Computed values

| crystal | symmetry | method | root mean square Fermi speed [×10⁶ m/s] | coupling weighted logarithmic mean phonon energy [meV] | coupling weighted root mean square phonon energy [meV] | lambda times mean square phonon energy [meV²] | phonon energy below which half of lambda lies [meV] | highest phonon energy [meV] |
|---|---|---|---|---|---|---|---|---|
| MoB | I41/amd | DFT (r2SCAN) | 0.63 | 32 | 41 | 670 | 28 | 88 |